Calculated properties

europium(II) iodide (P2_1/c, no. 14) by HSE06 => theoretical VBM–CBM gap 3.3 eV